Calculated properties

crystal, system, method, remark, lower bound on log10 of the TiN(100):Si₃N₄ uptake-rate ratio at 350 °C, upper limit of log10 of the uptake rate on TiN(100) over that on Si₃N₄ at 350 °C
bare TiN(100) versus amorphous Si3N4 with 4.3 NH2 and 4.3 NH per nm², "initial uptake of (2,4-dimethylpentadienyl)(ethylcyclopentadienyl)ruthenium after the inhibitor bis(dimethylamino)dimethylsilane (100 Pa; a full layer wherever it stays), precursor at 10 Pa", transition-state theory on optB88-vdW//r2SCAN+rVV10 (no better than guessing on published processes), "r2SCAN+rVV10 missed its lab check on sticking probabilities; first steps on ideal surfaces, not a film's selectivity; one patch of a glass that a learned potential made; the limits are for a further step that takes 1 s or no time; the slab has a lower form; this approach missed its lab check on selectivity; uptake on Si3N4 may be too low; uptake on TiN(100) may be too low", 1.1, 4.6